Y2Au2Zn in P4/mbm, No. 127; r²SCAN; Fermi-level DOS projected onto Y 4d orbitals (per eV per Y atom): 1.17; Fermi-level DOS projected onto Au 5d orbitals (per eV per Au atom): 0.064; Fermi-level DOS projected onto Zn 3d orbitals (per eV per Zn atom): 0.006